Simulation summary

Calculations on H interstitial in amorphous In-Ga-O (In:Ga = 2:1) (charge -1, with H bonded to In at 1.74 Å, and 2.53 Å from the nearest O) with r²SCAN (remark: a learned potential made the glass; this method's wavenumbers just missed their lab check) yield a harmonic ν_max of H of 1733 cm⁻¹ and a Bader net charge on hydrogen of -0.38 e.